With PET-OMat-S (machine-learned potential), we obtain for Pd7Sn3 (space group C2/m) a bulk modulus B of 132 GPa.

With PBEsol, we obtain for Pb$_{3}$C (space group Cmme, No. 67) a lowest ω$_{opt}$(Γ) (< 0 if imaginary) of -75.79 1/cm.